- clean monoclinic ZrO2(-111), ordered monolayer of the carboxylic acid C7H5F9O2 (R-COOH → RCOO* + H*, R = 1H,1H,2H,2H-perfluorohexyl, H* on a surface anion), 2.25 molecules per nm², 1 per cell: rev-vdW-DF2 (remark: not checked against measurements) reaction energy per molecule relative to the uncoated surface and gas-phase molecules (negative = favorable) -2.76 eV, SAM formation energy per area vs the unfunctionalized surface and gas-phase precursor (favorable when negative) -6.2 eV/nm²
- hydroxylated monoclinic HfO2 (-111) with terminal and bridging OH densities of 2.3 and 2.3 nm⁻² respectively, reaction O-H* + InCl3 → O-InCl2* + HCl (first ligand exchange), 1.31 nm² cell: RPBE//r²SCAN+rVV10 (remark: not checked against measurements) adsorption energy prior to reaction (negative values indicate binding) -0.85 eV, reaction energy with reactants and products at infinite separation 0.56 eV, E(separated products) − E(separated reactants) at the best site found -0.08 eV, reaction energy ΔE from non-interacting reactants to adsorbed products, desorption not included 0.52 eV, energy change on desorption of the product molecule (adsorbed → gas) 0.04 eV
- H interstitial near the HfO2/GaAs(110) interface, 1.7 Å into the amorphous HfO2 from interface 2, the lower (110) face of GaAs against HfO2, bonded to 1 O at charge +1, bonded to 1 Ga + 1 Hf at charge -1: TASK (remark: one site in one model; one charge is only metastable; the H stays a proton, with its electrons on the stack's own atoms; its depth differs with its charge; the same calculation in HSE06 missed its lab check) Et − Ev (0/-1), GaAs -0.29 eV
- ZrC [Fm-3m], Co on Zr's site, rich limits set by the pure elements or spontaneous vacancies, ignoring other compounds: r2SCAN (remark: not checked against measurements) solution energy of Co under Zr-rich conditions, relative to bulk Co 5.02 eV, solution energy of Co under C-rich conditions, relative to bulk Co 3.88 eV
- interstitial O in amorphous In-Ga-Zn oxide (In:Ga:Zn = 1:1:2), mean over sites: DD-PBE0 + transition-state theory with r²SCAN prefactors (remark: a learned potential made the glass; not checked against measurements; it may sooner change its charge at some sites; a lower hop is often missed) log10 of the excess O²⁻ hopping rate in s⁻¹ over the lowest barrier, charge state -2, at 100 °C 1.1, log10 of the excess O²⁻ hopping rate in s⁻¹ over the lowest barrier, charge state -2, at 250 °C 4.6, log10 of the excess O²⁻ hopping rate in s⁻¹ over the lowest barrier, charge state -2, at 400 °C 6.5
- hydroxylated α-Al2O3(0001) (15.3 bridging OH nm⁻²), reaction O-SiH3* + H2O → O-SiH2(OH)* + H2 (co-reactant's ligand exchange; following O-H* + SiH3(NiPr2) → O-SiH3* + HNiPr2; the grafted Si is bonded to one O of the surface), 1.37 nm² cell: transition-state theory on HSE06-D3(BJ)//r²SCAN+rVV10 (remark: r2SCAN+rVV10 missed its lab check on barriers) log10 of the rate constant (s⁻¹) for reaction from the adsorbed state at 300 °C -2.5, log10 of the rate constant (s⁻¹) for reaction from the adsorbed state at 400 °C -0.5
- dissociation of adsorbed CH3CH2I into adsorbed CH2CH2I and H on I-precovered Rh(111) (5.0 I atoms per nm²), 1.01 nm² cell: harmonic transition-state theory on optB88-vdW//rev-vdW-DF2 (remark: the same calculation in rev-vdW-DF2 missed its lab check on clean surfaces' barriers; an adsorbed state may be short-lived) log10 of the reverse rate constant in s⁻¹ at 300 °C, per site at unit coverages 8.8
- amorphous In-Ga-Zn oxide (In:Ga:Zn = 3:2:1), O atom (neighbours Ga at 1.81 Å (which has 4 O), Ga at 1.85 Å (4 O), Zn at 1.96 Å (4 O)), defect-free, quenched sample 7, 1 eV broadening, energy scale calibrated to ZnO's measured peak: r²SCAN with a full core hole (remark: not checked against measurements; a learned potential made the glass) absolute height of the 1st of 2 peaks in the oxygen K-edge absorption spectrum 1.15 Mb, O K-edge XANES peak height (absolute cross section, 2nd of 2 peaks) 0.36 Mb